Calculated properties

When AgGeSiP$_{3}$ (Cm) is calculated with MS-B86bl (remark: doubtful: it includes the strain energy of another functional's geometry), the E$_{form}$ is -0.04 eV/atom.
When Dy<sub>3</sub>PdIn<sub>5</sub> (P-62m) is calculated with PBEsol, the E$_{form}$ is -0.62 eV/atom.
When Ti3W4 (Fmm2) is calculated with AM05 (remark: doubtful: it includes the strain energy of another functional's geometry), the E$_{form}$ is 0.00 eV/atom.
We ran r2SCAN on ZrHf$_{2}$PbO$_{7}$ (P2$_{1}$/m) and found that its E$_{form}$ is -3.37 eV/atom.
We ran r2SCAN on Sc$_{4}$Ba$_{3}$O$_{9}$ (R$\bar{3}$m) and found that its E$_{form}$ is -3.56 eV/atom.
We ran MACE-MPA-0+D3(BJ) (machine-learned potential) on AlPt$_{2}$Hf$_{2}$Sb (I$\bar{4}$2d) and found that its E$_{form}$ is -0.94 eV/atom.
When CeCoSb2 (P4/nmm) is calculated with r2SCAN (remark: doubtful), the E$_{form}$ is -0.66 eV/atom.
When SbNSe (P2$_{1}$/c) is calculated with HSE06+D3(BJ) (remark: doubtful: it includes the strain energy of another functional's geometry), the E$_{form}$ is -0.01 eV/atom.